First-principles data

amorphous InGaZnO4, O atom (bonded to 2 In and 2 Zn; 2.78 Å from the defect) at an O vacancy holding one H (charge -1; as H on metal; the missing O was bonded to 1 In and 2 Ga; nearest metals Ga at 1.5 Å, Zn at 1.6 Å, Zn at 2.3 Å, Ga at 2.5 Å and Ga at 3.0 Å) by HSE06 on r2SCAN geometries (remark: such values missed their lab check; a learned potential made the glass; metals trap two of the electrons, and in HSE06 such forms are almost never as stable as charge +1) -> oxygen-17 quadrupolar coupling C_Q 2.36 MHz
amorphous 4:1:1 indium-gallium-zinc oxide, O atom (bonded to 4 In; 3.27 Å from the defect) at an O vacancy holding two H (charge +2; as one H on metal and a hydroxyl; the missing O was bonded to 3 In and 1 Zn; nearest metals Zn at 1.9 Å, In at 2.1 Å, In at 2.2 Å, In at 2.4 Å and In at 3.6 Å) by HSE06 on r2SCAN geometries (remark: such values missed their lab check; a learned potential made the glass) -> oxygen-17 quadrupolar coupling C_Q -3.15 MHz